Computed values

At the r2SCAN-D4//ωB97X-D3(BJ) level, the gas-phase dissociative ionization e⁻ + InCpMe → InCp⁺ + CH3 + 2 e⁻ (remark: not checked against measurements) shows a 0 K thermochemical threshold energy of 8.00 eV. According to RPBE//r2SCAN+rVV10, the reaction C6H6N* + NH3 → aniline + NH2* at a full inhibitor layer of aniline (bound by aniline → C6H6N* + ½ H2; 2.0 per nm²) on bare tungsten(110) (1.48 nm² surface unit cell) (remark: r2SCAN+rVV10 missed its lab check on layers' densities and losses; a higher saddle may lie on the way; the reference surface relaxed to a lower form) has an energy barrier with respect to the adsorbed state of 0.82 eV and an ETS relative to the separated reactants of 0.74 eV.